Simulation summary

trigonal CaMg₆Y₂ in P3̄1m, neutral interstitial Mg (Mgᵢ), supercell of 54 atoms
functional: LDA
N(E) within ~0.4 eV of E_F: 0.878 states/eV per atom

triclinic Ag₄I₄STe₁₁ in P1, distant dopant pair
functional: HSE06
length of lattice vector a: 10.38 angstrom
unit-cell edge length b: 10.14 angstrom
lattice parameter c: 16.22 angstrom
shortest S–S distance: 5.187 angstrom

rhombohedral Fe₈Hf₃V in R3m, neutral vanadium-on-Hf antisite (next to 12 Fe, 1 Hf and 3 V), 36-atom simulation cell, with respect to the elemental phases
functional: r2SCAN
remark: doubtful
formation enthalpy: 1.4 eV

orthorhombic MgPb₂S₃ (100) in Immm, thickness t = 7.9 Å
functional: HSE06
average nearest-neighbor distance: 2.545 angstrom
slab thickness between the outermost nuclei: 6.602 angstrom
minimum nearest-neighbour distance: 2.370 angstrom